HSE06 predicts that the (100) surface of YbMn2Ge2 (I4/mmm) (3.9 Å film) (remark: doubtful) has a WF of 4.03 eV. r2SCAN+SOC gives the (100) face of CaIr$_2$GaSi (P4/nmm) (6.2 Å thick) a WF of 4.24 eV.